| Compound | System | Functional | Remark | Result |
|---|---|---|---|---|
| amorphous indium gallium zinc oxide with an atomic ratio of In:Ga:Zn = 1:4:1 | O atom (of those within 4 Å) whose 1s level changes most at an O vacancy (charge 0) | HSE06 on r²SCAN geometries | such values missed their lab check; a learned potential made the glass; some sites include a lasting rearrangement of the glass | 8-site mean of the magnitude of C_Q = eQV_zz/h for O-17 5.05 MHz; smallest absolute ¹⁷O NQCC (C_Q) of 8 oxygen sites 2.77 MHz; largest absolute ¹⁷O quadrupole coupling constant C_Q among 8 sites 7.29 MHz; 1σ width of the distribution of oxygen-17 quadrupolar coupling (C_Q) magnitudes over 8 sites 1.43 MHz |
| amorphous ternary oxide containing indium and gallium in a mole ratio of 1 to 1 | O atom (of those within 4 Å) whose 1s level changes most at an O vacancy (charge 0) | HSE06 on r²SCAN geometries | such values missed their lab check; a learned potential made the glass; some sites may ionize in a larger cell; some sites aren't minima in HSE06; some sites include a lasting rearrangement of the glass | 16-site mean of the magnitude of C_Q = eQV_zz/h for O-17 4.39 MHz; smallest absolute ¹⁷O NQCC (C_Q) of 16 oxygen sites 1.62 MHz; largest absolute ¹⁷O quadrupole coupling constant C_Q among 16 sites 6.12 MHz; 1σ width of the distribution of oxygen-17 quadrupolar coupling (C_Q) magnitudes over 16 sites 1.48 MHz |
| amorphous indium gallium zinc oxide with an atomic ratio of In:Ga:Zn = 5:1:6 | O atom (of those within 4 Å) whose 1s level changes most at an O vacancy holding one H (charge +1) | r²SCAN | such values missed their lab check; a learned potential made the glass; some sites include a lasting rearrangement of the glass | 12-site mean of the magnitude of C_Q = eQV_zz/h for O-17 2.99 MHz; smallest absolute ¹⁷O NQCC (C_Q) of 12 oxygen sites 1.57 MHz; largest absolute ¹⁷O quadrupole coupling constant C_Q among 12 sites 5.30 MHz; 1σ width of the distribution of oxygen-17 quadrupolar coupling (C_Q) magnitudes over 12 sites 1.17 MHz |
| amorphous InGaZnO4 of low density (5.53 g/cm³) | O atom (of those within 4 Å) whose 1s level changes most at an O vacancy (charge +2) | r²SCAN | such values missed their lab check; a learned potential made the glass; some sites include a lasting rearrangement of the glass | size of the quadrupole coupling C_Q of ¹⁷O (mean over the 4 sites where it's bonded to 1 In, 1 Ga and 1 Zn) 4.75 MHz; size of the quadrupole coupling C_Q of ¹⁷O (mean over the 4 sites where it's bonded to 1 In, 1 Ga and 2 Zn) 3.20 MHz |
| amorphous indium gallium zinc oxide with an atomic ratio of In:Ga:Zn = 5:1:3 | O atom (of those within 4 Å) whose 1s level changes most at interstitial H (charge -1) | HSE06 on r²SCAN geometries | such values missed their lab check; a learned potential made the glass; some sites include a lasting rearrangement of the glass; most sites probably have a lower form | 16-site mean of the magnitude of C_Q = eQV_zz/h for O-17 3.42 MHz; smallest absolute ¹⁷O NQCC (C_Q) of 16 oxygen sites 0.91 MHz; largest absolute ¹⁷O quadrupole coupling constant C_Q among 16 sites 5.95 MHz; 1σ width of the distribution of oxygen-17 quadrupolar coupling (C_Q) magnitudes over 16 sites 1.75 MHz; unsigned ¹⁷O QCC (C_Q), avg. of the 3 O(2 In, 2 Zn) sites 2.29 MHz; size of the quadrupole coupling C_Q of ¹⁷O (mean over the 3 sites where it's bonded to 4 In) 2.54 MHz |
| amorphous indium gallium zinc oxide with an atomic ratio of In:Ga:Zn = 2:1:1 | O atom (of those within 4 Å) whose 1s level changes most at an O vacancy (charge +2) | r²SCAN | such values missed their lab check; a learned potential made the glass; some sites aren't minima in HSE06; some sites include a lasting rearrangement of the glass | 26-site mean of the magnitude of C_Q = eQV_zz/h for O-17 3.63 MHz; smallest absolute ¹⁷O NQCC (C_Q) of 26 oxygen sites 0.41 MHz; largest absolute ¹⁷O quadrupole coupling constant C_Q among 26 sites 6.45 MHz; 1σ width of the distribution of oxygen-17 quadrupolar coupling (C_Q) magnitudes over 26 sites 1.46 MHz; unsigned ¹⁷O QCC (C_Q), avg. of the 3 O(2 In, 1 Ga) sites 5.26 MHz; size of the quadrupole coupling C_Q of ¹⁷O (mean over the 3 sites where it's bonded to 2 In, 1 Ga and 1 Zn) 3.48 MHz |
| amorphous indium gallium zinc oxide with an atomic ratio of In:Ga:Zn = 3:1:2 | O atom (of those within 4 Å) whose 1s level changes most at interstitial H (charge -1) | HSE06 on r²SCAN geometries | such values missed their lab check; a learned potential made the glass; some sites aren't minima in HSE06; some sites include a lasting rearrangement of the glass; most sites probably have a lower form | 22-site mean of the magnitude of C_Q = eQV_zz/h for O-17 4.13 MHz; smallest absolute ¹⁷O NQCC (C_Q) of 22 oxygen sites 1.50 MHz; largest absolute ¹⁷O quadrupole coupling constant C_Q among 22 sites 6.56 MHz; 1σ width of the distribution of oxygen-17 quadrupolar coupling (C_Q) magnitudes over 22 sites 1.24 MHz; unsigned ¹⁷O QCC (C_Q), avg. of the 7 O(2 In, 1 Ga) sites 4.67 MHz; unsigned ¹⁷O QCC (C_Q), avg. of the 4 O(2 In, 1 Zn) sites 5.20 MHz |
| amorphous ternary oxide containing indium and gallium in a mole ratio of 3 to 1 | O atom (of those within 4 Å) whose 1s level changes most at an O vacancy (charge +2) | r²SCAN | such values missed their lab check; a learned potential made the glass; some sites include a lasting rearrangement of the glass | size of the quadrupole coupling C_Q of ¹⁷O (mean over the 4 sites where it's bonded to 4 In) 3.07 MHz |
| amorphous indium gallium zinc oxide with an atomic ratio of In:Ga:Zn = 3:1:1 | O atom (of those within 4 Å) whose 1s level changes most at an O vacancy (charge +2) | HSE06 on r²SCAN geometries | such values missed their lab check; a learned potential made the glass; some sites aren't minima in HSE06; some sites include a lasting rearrangement of the glass | 16-site mean of the magnitude of C_Q = eQV_zz/h for O-17 4.09 MHz; smallest absolute ¹⁷O NQCC (C_Q) of 16 oxygen sites 1.26 MHz; largest absolute ¹⁷O quadrupole coupling constant C_Q among 16 sites 7.18 MHz; 1σ width of the distribution of oxygen-17 quadrupolar coupling (C_Q) magnitudes over 16 sites 1.74 MHz; unsigned ¹⁷O QCC (C_Q), avg. of the 3 O(2 In, 1 Ga) sites 5.87 MHz; size of the quadrupole coupling C_Q of ¹⁷O (mean over the 3 sites where it's bonded to 3 In) 6.00 MHz |
| amorphous indium gallium zinc oxide with an atomic ratio of In:Ga:Zn = 10:1:1 | hydroxyl's O at interstitial H (charge -1; with two electrons trapped on metals) | r²SCAN | such values missed their lab check; a learned potential made the glass; most sites may ionize in a larger cell; some sites aren't minima in HSE06; most sites include a lasting rearrangement of the glass; most sites are probably less stable than at charge +1 | size of the quadrupole coupling C_Q of ¹⁷O (mean over the 7 sites where it's bonded to 3 In) 5.59 MHz |
| amorphous ternary oxide containing gallium and zinc in a mole ratio of 2 to 1 | O atom (of those within 4 Å) whose 1s level changes most at an O vacancy (charge +2) | LAK on r²SCAN geometries | such values missed their lab check; a learned potential made the glass; some sites include a lasting rearrangement of the glass | 6-site mean of the magnitude of C_Q = eQV_zz/h for O-17 4.45 MHz; smallest absolute ¹⁷O NQCC (C_Q) of 6 oxygen sites 3.06 MHz; largest absolute ¹⁷O quadrupole coupling constant C_Q among 6 sites 5.60 MHz; 1σ width of the distribution of oxygen-17 quadrupolar coupling (C_Q) magnitudes over 6 sites 1.06 MHz |
| amorphous indium gallium zinc oxide with an atomic ratio of In:Ga:Zn = 3:2:1 | O atom (of those within 4 Å) whose 1s level changes most at an O vacancy holding one H (charge -1; with two electrons trapped on metals) | HSE06 on r²SCAN geometries | such values missed their lab check; a learned potential made the glass; most sites may ionize in a larger cell; some sites include a lasting rearrangement of the glass; most sites are probably less stable than at charge +1 | 6-site mean of the magnitude of C_Q = eQV_zz/h for O-17 3.75 MHz; smallest absolute ¹⁷O NQCC (C_Q) of 6 oxygen sites 2.84 MHz; largest absolute ¹⁷O quadrupole coupling constant C_Q among 6 sites 5.21 MHz; 1σ width of the distribution of oxygen-17 quadrupolar coupling (C_Q) magnitudes over 6 sites 1.04 MHz |
| amorphous ternary oxide containing gallium and zinc in a mole ratio of 1 to 5 | O atom (of those within 4 Å) whose 1s level changes most at an O vacancy (charge +2) | LAK on r²SCAN geometries | such values missed their lab check; a learned potential made the glass; some sites include a lasting rearrangement of the glass | 8-site mean of the magnitude of C_Q = eQV_zz/h for O-17 3.06 MHz; smallest absolute ¹⁷O NQCC (C_Q) of 8 oxygen sites 1.54 MHz; largest absolute ¹⁷O quadrupole coupling constant C_Q among 8 sites 4.89 MHz; 1σ width of the distribution of oxygen-17 quadrupolar coupling (C_Q) magnitudes over 8 sites 1.20 MHz |
| amorphous indium gallium zinc oxide with an atomic ratio of In:Ga:Zn = 1:1:4 | O atom (of those within 4 Å) whose 1s level changes most at an O vacancy (charge +2) | LAK on r²SCAN geometries | such values missed their lab check; a learned potential made the glass; some sites include a lasting rearrangement of the glass | 16-site mean of the magnitude of C_Q = eQV_zz/h for O-17 3.08 MHz; smallest absolute ¹⁷O NQCC (C_Q) of 16 oxygen sites 0.94 MHz; largest absolute ¹⁷O quadrupole coupling constant C_Q among 16 sites 5.48 MHz; 1σ width of the distribution of oxygen-17 quadrupolar coupling (C_Q) magnitudes over 16 sites 1.54 MHz; size of the quadrupole coupling C_Q of ¹⁷O (mean over the 4 sites where it's bonded to 1 In, 1 Ga and 1 Zn) 4.70 MHz; size of the quadrupole coupling C_Q of ¹⁷O (mean over the 3 sites where it's bonded to 4 Zn) 1.24 MHz |
| amorphous ternary oxide containing indium and gallium in a mole ratio of 1 to 5 | hydroxyl's O at interstitial H (charge +1) | r²SCAN | such values missed their lab check; a learned potential made the glass; some sites include a lasting rearrangement of the glass | 8-site mean of the magnitude of C_Q = eQV_zz/h for O-17 6.23 MHz; smallest absolute ¹⁷O NQCC (C_Q) of 8 oxygen sites 4.92 MHz; largest absolute ¹⁷O quadrupole coupling constant C_Q among 8 sites 7.42 MHz; 1σ width of the distribution of oxygen-17 quadrupolar coupling (C_Q) magnitudes over 8 sites 1.00 MHz; size of the quadrupole coupling C_Q of ¹⁷O (mean over the 4 sites where it's bonded to 2 Ga) 6.72 MHz; unsigned ¹⁷O QCC (C_Q), avg. of the 3 O(1 In, 1 Ga) sites 5.90 MHz |
| amorphous In-Ga-Zn oxide (In:Ga:Zn = 2:1:3) | hydroxyl's O at interstitial H (charge -1; with two electrons trapped on metals) | LAK on r²SCAN geometries | such values missed their lab check; a learned potential made the glass; most sites may ionize in a larger cell; most sites include a lasting rearrangement of the glass; most sites are probably less stable than at charge +1 | 8-site mean of the magnitude of C_Q = eQV_zz/h for O-17 4.59 MHz; smallest absolute ¹⁷O NQCC (C_Q) of 8 oxygen sites 1.58 MHz; largest absolute ¹⁷O quadrupole coupling constant C_Q among 8 sites 7.03 MHz; 1σ width of the distribution of oxygen-17 quadrupolar coupling (C_Q) magnitudes over 8 sites 1.99 MHz |
| amorphous In-Ga-Zn oxide (In:Ga:Zn = 1:3:2) | O atom (of those within 4 Å) whose 1s level changes most at interstitial H (charge -1) | LAK on r²SCAN geometries | such values missed their lab check; a learned potential made the glass; some sites aren't minima in HSE06; some sites include a lasting rearrangement of the glass; most sites probably have a lower form | 20-site mean of the magnitude of C_Q = eQV_zz/h for O-17 3.93 MHz; smallest absolute ¹⁷O NQCC (C_Q) of 20 oxygen sites 1.78 MHz; largest absolute ¹⁷O quadrupole coupling constant C_Q among 20 sites 6.11 MHz; 1σ width of the distribution of oxygen-17 quadrupolar coupling (C_Q) magnitudes over 20 sites 1.29 MHz; unsigned ¹⁷O QCC (C_Q), avg. of the 7 O(2 Ga, 1 Zn) sites 5.07 MHz; size of the quadrupole coupling C_Q of ¹⁷O (mean over the 4 sites where it's bonded to 1 In, 1 Ga and 1 Zn) 4.04 MHz |
| amorphous indium gallium zinc oxide with an atomic ratio of In:Ga:Zn = 1:1:2 | O atom (of those within 4 Å) whose 1s level changes most at an O vacancy holding one H (charge -1; with two electrons trapped on metals) | r²SCAN | such values missed their lab check; a learned potential made the glass; most sites may ionize in a larger cell; most sites include a lasting rearrangement of the glass; most sites are probably less stable than at charge +1 | 13-site mean of the magnitude of C_Q = eQV_zz/h for O-17 3.65 MHz; smallest absolute ¹⁷O NQCC (C_Q) of 13 oxygen sites 1.94 MHz; largest absolute ¹⁷O quadrupole coupling constant C_Q among 13 sites 5.41 MHz; 1σ width of the distribution of oxygen-17 quadrupolar coupling (C_Q) magnitudes over 13 sites 1.18 MHz |
| amorphous indium gallium zinc oxide with an atomic ratio of In:Ga:Zn = 2:1:2 | hydroxyl's O at interstitial H (charge -1; with two electrons trapped on metals) | r²SCAN | such values missed their lab check; a learned potential made the glass; most sites may ionize in a larger cell; some sites aren't minima in HSE06; most sites include a lasting rearrangement of the glass; most sites are probably less stable than at charge +1 | unsigned ¹⁷O QCC (C_Q), avg. of the 3 O(1 In, 2 Zn) sites 5.64 MHz |
| amorphous In-Ga-Zn oxide (In:Ga:Zn = 4:2:3) | hydroxyl's O at interstitial H (charge +1) | LAK on r²SCAN geometries | such values missed their lab check; a learned potential made the glass; some sites aren't minima in HSE06; some sites include a lasting rearrangement of the glass | unsigned ¹⁷O QCC (C_Q), avg. of the 6 O(1 In, 2 Zn) sites 5.78 MHz |
| amorphous ternary oxide containing indium and zinc in a mole ratio of 5 to 1 | O atom (of those within 4 Å) whose 1s level changes most at an O vacancy holding one H (charge +1) | r²SCAN | such values missed their lab check; a learned potential made the glass | 6-site mean of the magnitude of C_Q = eQV_zz/h for O-17 3.47 MHz; smallest absolute ¹⁷O NQCC (C_Q) of 6 oxygen sites 1.40 MHz; largest absolute ¹⁷O quadrupole coupling constant C_Q among 6 sites 5.74 MHz; 1σ width of the distribution of oxygen-17 quadrupolar coupling (C_Q) magnitudes over 6 sites 1.80 MHz |
| amorphous ternary oxide containing indium and zinc in a mole ratio of 1 to 3 | O atom (of those within 4 Å) whose 1s level changes most at an O vacancy holding one H (charge +1) | r²SCAN | such values missed their lab check; a learned potential made the glass; some sites aren't minima in HSE06; some sites include a lasting rearrangement of the glass | 12-site mean of the magnitude of C_Q = eQV_zz/h for O-17 3.26 MHz; smallest absolute ¹⁷O NQCC (C_Q) of 12 oxygen sites 1.16 MHz; largest absolute ¹⁷O quadrupole coupling constant C_Q among 12 sites 5.04 MHz; 1σ width of the distribution of oxygen-17 quadrupolar coupling (C_Q) magnitudes over 12 sites 1.10 MHz |
| amorphous-phase Ga₂O₃ | hydroxyl's O at an O vacancy holding two H (charge +2) | LAK on r²SCAN geometries | such values missed their lab check; a learned potential made the glass | 4-site mean of the magnitude of C_Q = eQV_zz/h for O-17 5.79 MHz; smallest absolute ¹⁷O NQCC (C_Q) of 4 oxygen sites 4.58 MHz; largest absolute ¹⁷O quadrupole coupling constant C_Q among 4 sites 7.72 MHz; 1σ width of the distribution of oxygen-17 quadrupolar coupling (C_Q) magnitudes over 4 sites 1.35 MHz |
| amorphous Ga-Zn oxide (Ga:Zn = 1:2) | O atom (of those within 4 Å) whose 1s level changes most at an O vacancy holding one H (charge -1; with two electrons trapped on metals) | LAK on r²SCAN geometries | such values missed their lab check; a learned potential made the glass; some sites may ionize in a larger cell; some sites include a lasting rearrangement of the glass; most sites are probably less stable than at charge +1 | 5-site mean of the magnitude of C_Q = eQV_zz/h for O-17 3.44 MHz; smallest absolute ¹⁷O NQCC (C_Q) of 5 oxygen sites 2.40 MHz; largest absolute ¹⁷O quadrupole coupling constant C_Q among 5 sites 5.32 MHz; 1σ width of the distribution of oxygen-17 quadrupolar coupling (C_Q) magnitudes over 5 sites 1.24 MHz |
| amorphous indium gallium zinc oxide with an atomic ratio of In:Ga:Zn = 1:2:1 | hydroxyl's O at interstitial H (charge +1) | r²SCAN | such values missed their lab check; a learned potential made the glass; some sites include a lasting rearrangement of the glass | 15-site mean of the magnitude of C_Q = eQV_zz/h for O-17 6.05 MHz; smallest absolute ¹⁷O NQCC (C_Q) of 15 oxygen sites 4.88 MHz; largest absolute ¹⁷O quadrupole coupling constant C_Q among 15 sites 7.51 MHz; 1σ width of the distribution of oxygen-17 quadrupolar coupling (C_Q) magnitudes over 15 sites 0.74 MHz |
| amorphous In2O3 | hydroxyl's O at an O vacancy holding two H (charge +2) | LAK on r²SCAN geometries | such values missed their lab check; a learned potential made the glass | 4-site mean of the magnitude of C_Q = eQV_zz/h for O-17 5.88 MHz; smallest absolute ¹⁷O NQCC (C_Q) of 4 oxygen sites 5.49 MHz; largest absolute ¹⁷O quadrupole coupling constant C_Q among 4 sites 6.23 MHz; 1σ width of the distribution of oxygen-17 quadrupolar coupling (C_Q) magnitudes over 4 sites 0.33 MHz |
| amorphous ternary oxide containing indium and zinc in a mole ratio of 2 to 1 | hydroxyl's O at interstitial H (charge -1; with two electrons trapped on metals) | r²SCAN | such values missed their lab check; a learned potential made the glass; most sites may ionize in a larger cell; some sites aren't minima in HSE06; most sites include a lasting rearrangement of the glass; most sites are probably less stable than at charge +1 | 8-site mean of the magnitude of C_Q = eQV_zz/h for O-17 5.34 MHz; smallest absolute ¹⁷O NQCC (C_Q) of 8 oxygen sites 4.54 MHz; largest absolute ¹⁷O quadrupole coupling constant C_Q among 8 sites 6.40 MHz; 1σ width of the distribution of oxygen-17 quadrupolar coupling (C_Q) magnitudes over 8 sites 0.80 MHz |
| amorphous ternary oxide containing indium and zinc in a mole ratio of 1 to 2 | hydroxyl's O at interstitial H (charge -1; with two electrons trapped on metals) | LAK on r²SCAN geometries | such values missed their lab check; a learned potential made the glass; most sites may ionize in a larger cell; some sites include a lasting rearrangement of the glass; most sites are probably less stable than at charge +1 | 8-site mean of the magnitude of C_Q = eQV_zz/h for O-17 5.66 MHz; smallest absolute ¹⁷O NQCC (C_Q) of 8 oxygen sites 3.69 MHz; largest absolute ¹⁷O quadrupole coupling constant C_Q among 8 sites 6.92 MHz; 1σ width of the distribution of oxygen-17 quadrupolar coupling (C_Q) magnitudes over 8 sites 1.14 MHz |
| amorphous indium gallium zinc oxide with an atomic ratio of In:Ga:Zn = 2:3:1 | hydroxyl's O at interstitial H (charge -1; with two electrons trapped on metals) | r²SCAN | such values missed their lab check; a learned potential made the glass; some sites may ionize in a larger cell; some sites include a lasting rearrangement of the glass; most sites are probably less stable than at charge +1 | 8-site mean of the magnitude of C_Q = eQV_zz/h for O-17 5.36 MHz; smallest absolute ¹⁷O NQCC (C_Q) of 8 oxygen sites 4.71 MHz; largest absolute ¹⁷O quadrupole coupling constant C_Q among 8 sites 6.88 MHz; 1σ width of the distribution of oxygen-17 quadrupolar coupling (C_Q) magnitudes over 8 sites 0.74 MHz |
| amorphous In-Ga oxide (In:Ga = 2:1) | O atom (of those within 4 Å) whose 1s level changes most at interstitial H (charge -1) | HSE06 on r²SCAN geometries | such values missed their lab check; a learned potential made the glass; some sites include a lasting rearrangement of the glass; most sites probably have a lower form | 8-site mean of the magnitude of C_Q = eQV_zz/h for O-17 4.45 MHz; smallest absolute ¹⁷O NQCC (C_Q) of 8 oxygen sites 2.56 MHz; largest absolute ¹⁷O quadrupole coupling constant C_Q among 8 sites 6.27 MHz; 1σ width of the distribution of oxygen-17 quadrupolar coupling (C_Q) magnitudes over 8 sites 1.17 MHz |
| amorphous indium gallium zinc oxide with an atomic ratio of In:Ga:Zn = 4:1:1 | hydroxyl's O at interstitial H (charge -1; with two electrons trapped on metals) | LAK on r²SCAN geometries | such values missed their lab check; a learned potential made the glass; some sites may ionize in a larger cell; some sites aren't minima in HSE06; some sites include a lasting rearrangement of the glass; most sites are probably less stable than at charge +1 | size of the quadrupole coupling C_Q of ¹⁷O (mean over the 4 sites where it's bonded to 3 In) 5.89 MHz; unsigned ¹⁷O QCC (C_Q), avg. of the 3 O(1 In, 1 Ga) sites 6.59 MHz |
| amorphous indium gallium zinc oxide with an atomic ratio of In:Ga:Zn = 2:2:1 | hydroxyl's O at interstitial H (charge +1) | LAK on r²SCAN geometries | such values missed their lab check; a learned potential made the glass; some sites include a lasting rearrangement of the glass | 32-site mean of the magnitude of C_Q = eQV_zz/h for O-17 5.66 MHz; smallest absolute ¹⁷O NQCC (C_Q) of 32 oxygen sites 2.82 MHz; largest absolute ¹⁷O quadrupole coupling constant C_Q among 32 sites 7.25 MHz; 1σ width of the distribution of oxygen-17 quadrupolar coupling (C_Q) magnitudes over 32 sites 0.90 MHz; size of the quadrupole coupling C_Q of ¹⁷O (mean over the 3 sites where it's bonded to 2 Ga) 5.67 MHz; unsigned ¹⁷O QCC (C_Q), avg. of the 3 O(1 Ga, 1 Zn) sites 6.40 MHz |